α-cristobalite SiO2(101) with 4.9 single silanols per nm², band of the antisymmetric deformation of CH3 bonded to N (2 modes per cell) at the reacting site after the step O-HfCl3* + MeNH2 → O-HfCl2(NHMe)* + HCl (earlier: HfCl4 binds at O-H and loses Cl as HCl), 1.6 nm² cell by rev-vdW-DF2 (remark: not checked against measurements; the product may have lower forms) => surface-normal component of the infrared intensity per cell 6.6 km/mol